Computed values

PtCuAl (P-3m1, no. 164), Ni_Pt, 1 in 12 by MACE-MPA-0 (machine-learned potential) => substitution energy 0.8 eV
Ca2NbN3 (Cmc21, no. 36), C_N (5-fold site), 16.7% C by DFT (PBEsol) => net spin moment of the cell 1 μB, largest spin moment on one atom 0.429 μB
Heusler ThAu2In by hybrid DFT (HSE06) (remark: doubtful: it includes the strain energy of another functional's geometry) => formation energy -0.7 eV per atom
(001) Ti3Ni surface (Cmcm, no. 63), 4.1 Å film by DFT (PBEsol) => density of states within about 0.2 eV of the Fermi level 1.520 states/eV per atom
Cu2Ti3O8 (C2/m), Sb substituting for Ti (site 1 of 2), 1 in 6 by DFT (PBEsol) (remark: not the ground state) => substitution energy 4.9 eV
Zr2PtGa2 (P4/mbm), neutral Zr-on-Ga antisite, 30-atom cell, from the pure elements by r2SCAN+D3(BJ)+SOC => formation energy 3.0 eV
zincblende HgSe, Be_Hg, 1 in 16 by DFT (r2SCAN) => substitution energy -1.0 eV
LaPtBN (P4/nmm, no. 129) by r2SCAN+SOC => density of states within about 0.2 eV of the Fermi level 0.279 states/eV per atom